Q: What does r²SCAN+rVV10 give for the reaction Si2H6(g) + H* → Si2H5* + H2(g) (exchange with a surface group; the molecule's Si atom gives one of its own H atoms to the leaving group, and takes the surface's) at a surface Ge atom on hydrogen-terminated Ge(001)-2×1 surface (2.56 nm² cell)?
A: The length of the newly formed Si-Ge bond in the product is 2.39 angstrom and the length of the newly formed Si-H bond in the product is 1.49 angstrom.